Simulation summary

Q: What does HSE give for O vacancy in P4ON6 (Pnnm) (remark: further charges may be stable)?
A: The transition level above valence band (+2/0) is 1.22 eV, the transition level below conduction band (+2/0) is 4.80 eV, the transition level above valence band (0/-1) is 4.16 eV, the transition level below conduction band (0/-1) is 1.86 eV, the transition level above valence band (-1/-2) is 4.33 eV and the transition level below conduction band (-1/-2) is 1.69 eV.

Q: What does r²SCAN give for the (110) surface of 3C-SiC (No. 216) (terminated by SiC over SiC)?
A: The filled surface states above valence top is 0.54 eV, the empty surface states below conduction bottom is 0.57 eV and the tensile surface stress averaged over directions is -0.8 N/m.

Task: estimate the r2SCAN with HSE06 band edges result for a Pt monovacancy in pyrite PtN2 (in equilibrium with the phases into which the crystal would decompose) (remark: further charges may be stable).
Answer: formation energy with Fermi level at valence band top (charge +2) 2.83 eV, formation energy with Fermi level at valence band top (charge +1) 3.35 eV, formation energy with Fermi level at valence band top (charge 0) 4.16 eV, formation energy with Fermi level at valence band top (charge -1) 5.22 eV, formation energy with Fermi level at valence band top (charge -2) 6.65 eV and formation energy with Fermi level at valence band top (charge -3) 8.37 eV

Task: estimate the r²SCAN result for the (010) surface of Cu2SiSeS2 (No. 44) (terminated by Cu over S).
Answer: outer atoms move out from slab middle (Cu) -0.59 Å

Task: estimate the r²SCAN result for dilute-limit Mg incorporation in Nb3Cr3N (No. 227) (remark: it replaces Nb; with a chemical potential of 0.0 eV for the replaced atom).
Answer: heat of solution from its element 1.15 eV

Task: estimate the r²SCAN result for Ba3Si6O12N2 (No. 147).
Answer: calculated band gap 5.33 eV
Experiment gives it an optical gap of 5.25 eV (powder, Tauc plot with exponent 1/2, diffuse reflectance).

Task: estimate the HSE result for Zr on the Y site in Y(BH4)3 (No. 226).
Answer: transition level above valence band (+1/0) 4.20 eV, transition level below conduction band (+1/0) 1.70 eV, transition level above valence band (0/-1) 5.85 eV and transition level below conduction band (0/-1) 0.05 eV

Task: estimate the r2SCAN+U+rVV10 result for the (101) surface of Rb2MnCl4 (No. 139) (terminated by a half layer of Cl over Rb, from the bulk band edges).
Answer: ionization potential 5.93 eV

Task: estimate the r2SCAN+U result for the (001) surface of Sc2V4O9 (No. 13) (terminated by V over 3 O and Sc).
Answer: calculated gap at face 1.04 eV

Q: What does r²SCAN give for the (100) surface of Ba3Al2N4 (No. 52) (terminated by 2 Ba over 2 N and 2 N) (remark: The ionisation energy lies outside the usual range, so it may be wrong)?
A: The outer atoms move out from slab middle (Ba) is 0.37 Å.

Task: estimate the r²SCAN result for the (101) surface of HoNi2Ge2 (No. 139) (terminated by Ho over Ni and, on the other side, terminated by Ni over Ge).
Answer: mean surface energy 1.65 J/m² and mean tensile surface stress averaged over directions 0.7 N/m

Q: What does r2SCAN+rVV10 give for the (001) surface of MgIn2SnAs4 (No. 121) (terminated by a half layer of In over 2 As, from the bulk band edges)?
A: The electron affinity is 4.34 eV.